With r2SCAN+rVV10 on r2SCAN geometries, we obtain for cleavage through a sheet of Re on Ir sites in the (111) plane of Ir in Fm-3m (3.91 Re per nm² or 1 per 4 primitive cells of the plane, neutral cell, cut between atomic planes 2.22 Å apart) (remark: not checked against measurements) a change in unrelaxed cleavage energy per Re atom with respect to the pristine crystal of 0.52 eV, a maximum traction under rigid separation (estimated at the r2SCAN peak-traction opening) of 47.3 GPa and a relative change in maximum cleavage stress with respect to the pristine crystal, estimated at the separation where the r²SCAN traction peaks of 5.0 %.